First-principles data

crystal, space group, theory, result
Li₂Mg₃PuO₆, C2/m, r²SCAN, effective valence band density of states (300 K) 3.6e+20 cm^-3; splitting between the top valence band and the next same-spin band 0.10 eV; absolute energy difference between the majority- and minority-spin VBMs 1.89 eV
CoTe2, P63mc, r2SCAN+rVV10, Co 3d contribution to N(EF) in states per eV per Co atom 0.54; Te 5s contribution to N(EF) in states per eV per Te atom 0.010; Te 5p contribution to N(EF) in states per eV per Te atom 0.36
V₁₂Ga₃Si, Pmmm, r²SCAN, largest local spin moment inside an integration sphere 1.07 Bohr magnetons
lanthanum ditelluride, Immm, r2SCAN+rVV10 shifted to the HSE06 gap, refractive index at 589 nm for light polarized along a 3.08; index of refraction along b at a wavelength of 589 nm 3.55; refractive index along the c axis at 589 nm 3.19
Sc₅Co₂Cu, I4/mcm, r²SCAN, "ωp 2.13 eV; Fermi-surface rms average of vF 1.95 ×10⁵ m/s; ρ0λ product 22.7 ×10⁻¹⁶ Ω m²; ωp,min 2.06 eV; maximum plasma energy ħω_p 2.17 eV; ρ × λ (best axis) 22.1 ×10⁻¹⁶ Ω m²"
Pd₈AgTe₂, Cm, r²SCAN, density of electronic states at εF 0.51 per eV per atom
Ra2SnO4, I4/mmm, r²SCAN, average electron effective mass 0.33 m_e
LiBeF3, C2/c, r²SCAN, dNN(Be–F) 1.51 Å; dNN(Li–F) 1.91 Å
AgHg₆F₁₂, R-3, r²SCAN, "ωp 2.39 eV; Fermi-surface rms average of vF 6.76 ×10⁵ m/s; ρ0λ product 59.6 ×10⁻¹⁶ Ω m²; ωp,min 2.36 eV; maximum plasma energy ħω_p 2.41 eV; ρ × λ (best axis) 59.4 ×10⁻¹⁶ Ω m²"
Sr₃Nb₂MoO₉, P-3m1, r2SCAN+U, ⟨V_Bader⟩(Sr) 16.7 Å^3; ⟨V_Bader⟩(Nb) 9.1 Å^3; ⟨V_Bader⟩(Mo) 11.4 Å^3; ⟨V_Bader⟩(O) 13.2 Å^3
Ti₂Au₆Zn, C2/m, r²SCAN, Ti 3d orbital occupancy per atom 2.9; barycentre of the filled part of the Ti 3d band referenced to the Fermi energy -2.17 eV; Au 5d orbital occupancy per atom 9.6; barycentre of the filled part of the Au 5d band referenced to the Fermi energy -5.06 eV; Zn 3d orbital occupancy per atom 10; barycentre of the filled part of the Zn 3d band referenced to the Fermi energy -7.62 eV
C₁₅H₁₃N₃, P-1, r2SCAN+rVV10, heat of formation 0.0 eV/atom
Ca₇Pd₂Ag₂, Imm2, r²SCAN, heat of formation -0.4 eV/atom
RbCoVSe₃, P2₁/m, r²SCAN, dNN(Co–Se) 2.32 Å; dNN(V–Se) 2.53 Å; dNN(Rb–Se) 3.37 Å
InSn3, P-6m2, r²SCAN, width of the hyperbolic region 0.00 eV; average interband ε₂ between 800 and 2500 nm 86
ZrTaRu₂, P4/mmm, r²SCAN, volume-normalized absorption cross section of a small nanosphere in water (400–700 nm) 8.6 μm²/μm³; volume-normalized absorption cross section of a small nanosphere in water (700–1350 nm) 6.4 μm²/μm³